Calculated properties

La2Bi4O9 (C2) by HSE => calculated band gap 2.66 eV
Ca₅P₃F (P6₃/mcm, no. 193) by HSE => calculated band gap 1.30 eV